First-principles data

[LDA] GaHg2Pb2Pt (space group R-3m, #166), neutral Pt vacancy (V_Pt), 24-atom simulation cell: N(E) within ~0.4 eV of E_F = 0.417 states/eV per atom
[r²SCAN] LuNaSSe (space group I41md, #109), neutral Na-on-Lu antisite defect (Na_Lu), 32-atom simulation cell (remark: doubtful: the moment doesn't fit the electron count, so bands are partly filled on this k-mesh): total spin moment per cell = 1.359 Bohr magnetons, largest on-site spin moment = 0.167 Bohr magnetons
[GGA-PBEsol] As3B4Sb (space group P-43m, #215): polycrystalline transverse sound velocity = 4.535 km/s, Debye temperature Θ_D from the average sound velocity = 606.5 K
[LAK] rhombohedral GeTe, (11-20) facet, thickness t = 6.3 Å: ionization energy = 4.97 eV